Computed values

Formula  Symmetry  System  Method  Result
Sr2Ag  C2/m  -  HSE03  DOS within ~0.4 eV of E_F 0.727 states/eV per atom
Ca5GaGe2  I4/mcm  In replacing Ge, 1 out of 8  r²SCAN  DOS within ~0.4 eV of E_F 0.612 states/eV per atom
TiRh3  Pm-3m  Lu replacing Ti, 12.5% Lu substitution  HSE  DOS within ~0.4 eV of E_F 0.609 states/eV per atom
BaSr3Cu2As2O2  Pm  -  r²SCAN  E_f -1.61 eV atom⁻¹